First-principles data

The band of the skeletal bend at CH bonded to two C and Cu (2 modes per cell) at the reacting site after the step RuCp2 → Ru(C5H5)* + C5H5* on pristine Cu(111) slab (computational cell 0.9 nm² in area) was studied in rev-vdW-DF2 (remark: such values missed their lab check in r2SCAN+rVV10; the product may have lower forms), where its mean harmonic wavenumber weighted by IR intensity equals 573 cm^-1.
Within r2SCAN+rVV10, the band of the bend of NH bonded to Al and Hf (mixed with the antisymmetric Al-N stretch of NH bonded to three Al; the lower in wavenumber of 2 such; one mode per cell) at the reacting site before the step N-H* + N-Hf(NH2)3* → (N)2Hf(NH2)2* + NH3 (earlier: HfCl4 binds at N-H and loses Cl as HCl, then NH3 replaces the grafted group's Cl with NH2, releasing HCl (three times)) on (10-10) face of AlN whose topmost Al atoms each carry one NH2 and whose topmost N atoms each carry one H (computational cell 0.9 nm² in area) (remark: less sure, as it couples to atoms that were held) is found to have a harmonic frequency of 662 cm^-1.
The band of the symmetric Ir-C stretch of CH bonded to two C and Ir (one mode per cell) at the reacting site after the step RuCp2 → Ru(C5H5)* + C5H5* on pristine Ir(111) slab (computational cell 1.0 nm² in area) was studied in DFT-PBEsol (remark: such values missed their lab check in r2SCAN+rVV10; the product may have lower forms), where its harmonic frequency equals 388 cm^-1.
Within DFT-PBEsol, the band of the wag of CH2 bonded to two C (one mode per cell) at the reacting site after the step O-H* + Si(nPr)Cl3 → O-Si(nPr)Cl2* + HCl on HfO2(-111) (monoclinic, hydroxylated, terminal OH 2.3/nm², bridging OH 2.3/nm²) (computational cell 1.3 nm² in area) (remark: such values missed their lab check in r2SCAN+rVV10; the product may have lower forms) is found to have a harmonic frequency of 1293 cm^-1.
Within PBEsol at r2SCAN's lattice, a pair made of antisite carbon on the silicon sublattice and vanadium replacing silicon in 4H-SiC (P6_3mc, #186) (4H polytype, charge -1, C1 symmetry, local vibrational mode: the 2nd highest of 5 found about its light atoms, mostly of atoms other than the defect's C, in a phonon gap) (remark: its lab check passed, but had no case like this; the defect has a further local mode, which wasn't calculated) is found to have a harmonic mode frequency ω (96-site supercell, Brillouin zone sampled at one point) of 698 cm^-1.
The band of the rock of CH3 bonded to N (mixed with the antisymmetric N-C stretch of CH3 bonded to N; the 3rd highest in wavenumber of 3 such; 2 modes per cell) at the reacting site after the step SiMe3* → SiMe2* + Me* (earlier: SiMe3(NMe2) dissociates at its bond to NMe2) on bare Ru(0001) (1.0 nm² cell) was studied in rev-vdW-DF2 (remark: such values missed their lab check in r2SCAN+rVV10; the product may have lower forms), where its mean harmonic wavenumber weighted by IR intensity equals 1023 cm^-1.
The band of the rock of CH3 bonded to Si (mixed with the antisymmetric Si-C stretch of CH3 bonded to Si; the 3rd highest in wavenumber of 3 such; 2 modes per cell) at the reacting site before the step O-SiMe3* + AlMe2(OiPr) → O-AlMe(OiPr)* + SiMe4 (earlier: SiMe3(NMe2) binds at O-H and loses NMe2 as HNMe2) on (101)-oriented alpha-cristobalite SiO2 with 4.9 Q3 Si-OH surface sites per nm² (computational cell 1.6 nm² in area) was studied in r2SCAN+rVV10 (remark: such values missed their lab check in r2SCAN+rVV10), where its mean harmonic wavenumber weighted by IR intensity equals 686 cm^-1 and its harmonic wavenumber ν̃ of the deuterated analogue (D instead of H) equals 537 cm^-1.
Within DFT-r2SCAN, Mn on Ga's site next to interstitial Be in wurtzite GaN (P63mc) (charge +2, Cs symmetry, local vibrational mode: the 7th highest of 7, in a phonon gap) (remark: its lab check passed, but had no case like this) is found to have a harmonic vibrational frequency of 438 cm^-1 and a mode wavenumber in the harmonic approximation (one N 1.64 Å from the defect's Be labelled as ¹⁵N rather than ¹⁴N) of 431 cm^-1.